rVV10 gives HfMoSe3Te (P3m1, trigonal) an elastic constant C44 of 15.30 GPa and a Poisson's ratio (Hill average) of 0.226.
SevenNet-l3i5 (machine-learned potential) gives ordered Cu2CdSi0.5Ge0.5S4 (Amm2, orthorhombic) a volume of 19.9 Å³ per atom.
rigid-ion Morse (force field) predicts that tetragonal CaTiO3 (I4/mcm) (-4.5% biaxial strain in the (001) plane) has an energy relative to the unstrained cell of 45.86 meV/atom and a mean in-plane stress, positive in tension of -15.62 GPa.
DFT-HSE06 gives Cd2BiPO6 (Cmc21) a density of 6.868 g/cm³, a mean distance to the nearest neighbour of 1.880 Å, a lattice constant a of 8.599 Å, a lattice constant b of 11.39 Å, a lattice constant c of 5.539 Å and a mean distance from the Cd site to its 7 nearest neighbours of 2.471 Å.
SCAN+rVV10 predicts that TiPtO4 (Cmmm) has an energy relative to the Imm2 structure of -11.13 meV/atom.
DFT-PBEsol gives Sr2NiH4 (I4/mmm) (remark: without LO-TO splitting) a top optical phonon of 1772 cm⁻¹.
r2SCAN+SOC predicts that EuS2 (P21/c) has a net moment of 2.06 μB per atom.
rVV10 gives C6H11NO2 (Pna2_1, orthorhombic) (remark: doubtful) a hole mass (harmonic mean over directions) of 2.260 m_e.
SCAN predicts that Pt2Ta3 (I4/mmm, tetragonal) (same cell size and shape as Ta3Au2) has a density of states within about 0.2 eV of the Fermi level of 0.729 states/eV per atom.
rev-vdW-DF2 predicts that PtTe4Ti (P2/m, monoclinic) (external pressure of 6 GPa) has a volume of 24.0 Å³ per atom.
DFT-PBEsol gives Ag6Au (R-3m, rhombohedral) (external pressure of 7.5 GPa) a volume of 15.9 Å³ per atom.
vdW-DF predicts that YOI (R-3m) (+2.4% biaxial strain in the (0001) plane) has a computed smallest direct gap of 2.986 eV.
SG4 gives AgZn2InSe4 (Pm) an energy of formation of -0.45 eV per atom.
DFT-HSE06 predicts that ordered Hf0.5Zr0.5Si2C3 (Cm, monoclinic) has an onset of strong absorption (10 per μm) of 2.923 eV, a reflectance at 589 nm of 29.39 %, a refractive index at 589 nm of 3.367, an extinction coefficient at 589 nm of 0.032, a refractive index at 193 nm of 2.100 and an extinction coefficient at 193 nm of 1.754.
MS-B86bl predicts that F6Li2W (P312, trigonal) (remark: doubtful: it relaxed to a cell whose proportions differ from the given one's by over 8%) has a volume of 12.1 Å³ per atom.
DFT-r2SCAN predicts that Ca4PS2Cl (I4/mmm) has an elastic constant C13 of 20.76 GPa, an elastic constant C33 of 97.50 GPa, an elastic constant C44 of 30.41 GPa, a Poisson's ratio (Hill average) of 0.215, a longitudinal speed of sound in a polycrystal of 6.365 km/s and a transverse speed of sound in a polycrystal of 3.836 km/s.
PET-OMat-S (machine-learned potential) gives tantalum phosphide (P-6m2, hexagonal) a volume of 15.9 Å³ per atom.
DFT-r2SCAN gives GaGd4Hg2Pt (Pmmm, orthorhombic) a density of states within about 0.2 eV of the Fermi level of 0.753 states/eV per atom, a spin polarisation near the Fermi level of 23.99 % and a largest spin moment on one atom of 7.220 μB.
HISS gives ClCoO3Sr2 (P4/nmm, tetragonal) (ferromagnetic) a net moment of 0.29 μB per atom.
LDA+U predicts that Cs3NbO4 (Imm2, orthorhombic) has a mean electron mass of 0.52 electron masses.
DFT (LDA) predicts that AuCr2Se4 (Fd-3m, cubic) (ferromagnetic alignment) has a volume of 20.5 Å³ per atom.
DFT-r2SCAN predicts that ScHfN (P-6m2) (at 5 GPa) has a volume of 14.9 Å³ per atom.
DFT-HSE06 predicts that Al2AsGaN2 (P3m1, trigonal) (-0.75% (10-10) biaxial strain) has a computed band gap of 0.00 eV.
r2SCAN+D3(BJ) predicts that C5H5Br2N (Pca2_1, orthorhombic) (external pressure of 4.5 GPa) has a computed band gap of 2.31 eV.
DFT-r2SCAN gives magnesium germanium phosphide (Amm2, orthorhombic) a volume of 22.4 Å³ per atom.
PET-OMat-S+D3(BJ) (machine-learned potential) predicts that Cu2MgTe4Ti (I-42m, tetragonal) has a shear modulus (Hill average) of 9.77 GPa, a Young's modulus (Hill average) of 27.62 GPa, an elastic constant C11 of 61.17 GPa, an elastic constant C12 of 49.30 GPa, an elastic constant C13 of 48.87 GPa and an elastic constant C33 of 64.69 GPa.
DFT-HSE06 predicts that BiCHf2 (P6_3/mmc, hexagonal) has a bulk modulus of 139 GPa.
DFT-r2SCAN predicts that ordered Ba0.5Sr0.5Zr0.5Ti0.5O3 (F-43m, cubic) (uniaxial ε_[001] = +4.5%, ε_⊥ = 0) has a computed smallest direct gap of 2.646 eV.
DFT-r2SCAN gives germanium diselenide (I-42d, tetragonal) (+0.8% (001) biaxial strain) a hole mass (harmonic mean over directions) of 0.515 m_e, an energy relative to the unstrained cell of 0.163 meV/atom and a mean in-plane stress, positive in tension of 0.117 GPa.
DFT-PBEsol predicts that CoFe4Ni15 (P4/mmm, tetragonal) (external pressure of 12 GPa) has a density of states within about 0.4 eV of the Fermi level of 0.967 states/eV per atom, a spin polarisation near the Fermi level of -62.59 % and a largest spin moment on one atom of 2.805 μB.
DFT-r2SCAN gives Ag4Au3Bi3Cu2 (P3m1, trigonal) an energy of formation of 0.23 eV per atom.
DFT-r2SCAN gives Al4FeSc2Si2 (I4/mmm, tetragonal) an elastic constant C33 of 212.9 GPa, an elastic constant C44 of 59.29 GPa, a Poisson's ratio (Hill average) of 0.247, a longitudinal speed of sound in a polycrystal of 7.449 km/s, a transverse speed of sound in a polycrystal of 4.317 km/s and an elastic Debye temperature of 559.8 K.